Calculated properties

Q: What does r2SCAN give for Si: silicon with 1 Ge and 1 Sb added, and 3 Si removed, in charge state −1, structure e4d7e5?
A: The relative energy (starting structure = 0) is -0.90 eV.

Task: estimate the PBEsol result for SiC: 4H-SiC with 2 C added and 1 Si removed, structure 940ae6.
Answer: relative energy (starting structure = 0) -0.62 eV

Task: estimate the PBEsol result for HfO2: polar orthorhombic HfO2 with 1 Si, 1 Y and 1 H added, and 2 Hf removed, structure 9c29ad.
Answer: relative energy (starting structure = 0) -0.58 eV

Task: estimate the PBEsol result for SiO2: α-quartz with 1 O, 1 P and 3 H added, and 1 Si removed, in charge state +1, structure d230e4.
Answer: relative energy (starting structure = 0) -1.61 eV

Q: What does r2SCAN give for Al2O3: α-Al2O3 with 1 Ga and 1 O added, and 1 Al removed, structure 37a1af?
A: The relative energy (starting structure = 0) is -0.19 eV.